DFT-LDA run on Sn2HfZrO6 [P4/mmm], on the lattice of Pb2HfZrO6 finished: calculated E_gap = 1.72 eV
DFT (PBEsol) run on tetragonal ordered Ti₀.₂Zr₀.₈O₂ [I4/mmm, no. 139] finished: mass density = 6.028 g/cm3, avg. NN distance rNN = 2.166 Å, a = 3.547 Å, c = 25.09 Å, mean Ti-site bond distance (CN = 8) = 2.133 Å